formula, space group, case, method, remark, result
bare Ru(0001), -, "reaction [C4H10O3P]H* + RuCp2 → [C4H10O3P]Ru(C5H5)* + CpH (RuCp2 = bis(cyclopentadienyl)ruthenium) at a full inhibitor layer of butylphosphonic acid (bound by BuPO3H2 → PC4H10O3* + ½ H2; 5.7 per nm²), less one molecule per cell,, 1.57 nm² cell", optB88-vdW//r2SCAN+rVV10, "not checked against measurements; from a constrained structure, not a true saddle; the reference layer relaxed to a lower form", transition-state energy referenced to the reactants at infinite separation 2.85 eV; activation barrier from the adsorbed state 3.50 eV
amorphous InGaZnO4, -, "O atom (neighbours Ga at 1.94 Å (which has 3 O), Zn at 1.94 Å (5 O), In at 2.18 Å (6 O), In at 2.20 Å (6 O); 3.75 Å from the defect) at an O vacancy holding one H (charge -1; as H on metal; the missing O was bonded to 1 In, 2 Ga and 1 Zn; nearest metals Ga at 2.0 Å, Zn at 2.0 Å, Ga at 2.2 Å, In at 2.4 Å and Zn at 3.3 Å)", LAK on r2SCAN geometries, "such values missed their lab check; a learned potential made the glass; it may ionize in a larger cell; metals trap two of the electrons, and in HSE06 such forms are almost never as stable as charge +1", ¹⁷O C_Q -2.28 MHz; EFG asymmetry parameter η 0.58
amorphous In-Ga-Zn oxide (In:Ga:Zn = 1:3:6), -, "Zn atom (neighbours O at 1.86, 1.90, 1.92 and 2.28 Å; nearest metal Zn at 2.89 Å; 2.9 Å from the defect) at interstitial H (charge 0; as H on metal; nearest metals Zn at 1.8 Å, Ga at 2.8 Å, Zn at 2.9 Å, Zn at 3.0 Å and Zn at 3.2 Å)", HSE06 on r2SCAN geometries, a learned potential made the glass; the structure isn't a minimum in HSE06; the isotropic part lacks core polarization; this form is never the stable one in HSE06, A_iso(⁶⁷Zn) -4.9 MHz; smallest-magnitude principal value of the ⁶⁷Zn hyperfine tensor -4.7 MHz; ⁶⁷Zn hyperfine coupling Ayy (intermediate-magnitude principal value) -4.8 MHz; principal value of A(⁶⁷Zn) with the largest magnitude -5.0 MHz
amorphous phase of In-Ga-Zn-O with 3:2:1 cation stoichiometry, -, "O atom (bonded to 3 In and 1 Ga; 3.80 Å from the defect) at interstitial H (charge -1; as a hydroxyl; nearest metals Ga at 2.3 Å, Zn at 2.5 Å, Ga at 2.6 Å, In at 2.8 Å and In at 2.8 Å)", DFT-r2SCAN, "such values missed their lab check; a learned potential made the glass; metals trap two of the electrons, and in HSE06 such forms are almost never as stable as charge +1; includes a lasting rearrangement of the glass", ¹⁷O C_Q 2.21 MHz; EFG asymmetry parameter η 0.20
the gas-phase dissociative ionization e⁻ + GaH2Me → GaHMe⁺ + H + 2 e⁻, -, -, CCSD(T)//ωB97X-D3(BJ), not checked against measurements, thermochemical threshold at 0 K 9.89 eV
clean (2 × 1) Si(001) surface, -, "band of the Si-H stretch of SiH bonded to three Si (one mode per cell) at the reacting site after the step BH3(g) → BH2* + H* (at the two atoms of one dimer (bare Si and bare Si)), supercell cross-section 2.4 nm²", rev-vdW-DF2, the product may have lower forms, average length of the stretching bonds 1.511 Å
"hydroxylated α-cristobalite SiO2(101) (single silanols, 4.9 OH/nm²)", -, "Cl atom (in Cl5Si2; bonded to Si; one of 5 alike) of the adsorbed product of the step O-H* + Si2Cl6 → O-Si(SiCl3)Cl2* + HCl (SiCl3 = trichlorosilyl), θ = 0.61 nm⁻²", r2SCAN ΔSCF on r2SCAN+rVV10 geometries, not checked against measurements; the product may have lower forms, ΔEB(Cl 2p3/2) relative to Si-bonded Cl in Si2Cl6 gas -0.42 eV; Cl 2p3/2 initial-state shift vs. Si-bound Cl in Si2Cl6(g) 0.14 eV; final-state component ΔE_final of the Cl 2p3/2 shift from Cl bonded to Si in Si2Cl6 gas -0.56 eV
sapphire (alumina), -, "In_Al center, neutral defect, directionally averaged", HSE06 (partly with r2SCAN force constants) + T-matrix and Boltzmann transport, the same calculation in r2SCAN missed its lab check, critical defect concentration for a 10% drop in κL at 300 K 2.4e+19 per cm³; critical defect concentration for a 50% drop in κL at 300 K 4.6e+20 per cm³
amorphous indium zinc oxide with an atomic In:Zn ratio of 2:1, -, "O atom (neighbours Zn at 1.88 Å (which has 4 O), In at 2.07 Å (5 O), In at 2.13 Å (5 O); 2.49 Å from the defect) at interstitial H (charge -1; as H on metal; nearest metals Zn at 1.6 Å, In at 2.1 Å, In at 3.1 Å, In at 3.6 Å and Zn at 3.6 Å)", DFT-r2SCAN, such values missed their lab check; a learned potential made the glass; usually not the lowest form at this charge, ¹⁷O C_Q 5.31 MHz; EFG asymmetry parameter η 0.40
two-atom system of uncharged He and N in free space, -, "CM-frame energies, classical scattering off the repulsive wall of the lowest electronic state found", scalar-relativistic MP2, not checked against measurements, transport cross-section σtr at E = 100 eV 0.572 Å²; transport cross-section σtr at E = 300 eV 0.255 Å²; transport cross-section σtr at E = 1000 eV 0.0759 Å²; transport cross-section σtr at E = 3000 eV 0.0184 Å²
SiFI(a) → SiI(a) + F(a) on the Si-terminated (112) face of the tetragonal polymorph of MoSi2, -, -, rev-vdW-DF2, this method missed its lab check; the surface itself rearranges; no saddle was found on the path, energy of the highest point on the proposed path relative to the adsorbed reactant 0.70 eV
the gas-phase dissociation HfMeCl → HfCl + CH3, -, -, ωB97M-V//ωB97X-D3(BJ), not checked against measurements, D_0 3.07 eV
O vacancy near the interface of HfO2/SiO2 on the (001) surface of Si, -, "in HfO2 (amorphous), distance 2.7 Å to the first SiO2–HfO2 boundary, interface 2, site with 3-fold hafnium coordination", DFT-HSE06, one site in one model; this method missed its lab check, "+1/0 trap level above the silicon valence band edge 0.77 eV; thermodynamic transition level (+1/0), energy below the conduction band minimum of Si 0.36 eV; thermodynamic transition level ε(+1/0) relative to the valence band maximum of amorphous SiO2 4.27 eV; depth of the (+1/0) defect level below the conduction band edge of amorphous SiO2 3.20 eV; thermodynamic transition level ε(+1/0) relative to the valence band maximum of amorphous HfO2 3.96 eV; depth of the (+1/0) defect level below the conduction band edge of amorphous HfO2 1.59 eV"
Al3Ni, Pnma, 0.2 at.% excess Al, r2SCAN + transition-state theory with r2SCAN vibrations, this method missed its lab check on diffusion in compounds; leaves out a mechanism that could be faster; a lower path may exist, "Arrhenius activation energy of the a-axis net-transport diffusion coefficient (not the tracer one) of Ni at 300 °C 2.70 eV; log₁₀(Da / cm² s⁻¹) for net Ni transport at 100 °C (non-tracer) -38.5; log₁₀(Da / cm² s⁻¹) for net Ni transport at 300 °C (non-tracer) -25.7; log₁₀(Da / cm² s⁻¹) for net Ni transport at 400 °C (non-tracer) -22.2; pre-exponential term D0 of Ni diffusion along [100] (net transport, not tracer) 0.01 cm²/s; activation volume of the non-tracer, net-transport diffusivity of Ni in the [100] direction 0.51 atomic volumes"
B at the fcc Rh Σ5 (310)[001] symmetric tilt GB, -, solute coverage of one atom per 0.91 nm², DFT-PBEsol, the same calculation in r2SCAN missed its lab check, segregation energy from interstitial solution in bulk rhodium to the energetically most favourable site (negative if bound) -1.28 eV
clean β-Si3N4(0001) surface, -, "surface Si atom (bonded to 3 N, and to Cl of the adsorbate; 0.3 Å below the adsorbate-free surface's top heavy atom; one of 2 alike) beside intact adsorbed SiCl4, θ = 0.67 nm⁻²", HSE06 ΔSCF on r2SCAN+rVV10 geometries, "its lab check passed, but had no case like this; the surface is metastable, as it has a lower form; at best metastable, as a reacted form is lower", BE(Si 2p3/2) relative to E_vac of the surface prior to adsorption (single-line experimental calibration) 107.15 eV; Si 2p3/2 core-level shift with respect to the substrate line 0.34 eV